Within r2SCAN+rVV10, a tetragonal TiGa3(112)/tetragonal MoO2(100) junction is found to have a work of separation of 1.90 J/m², a shortest distance across of 1.83 Å and a contact potential of -2.11 eV.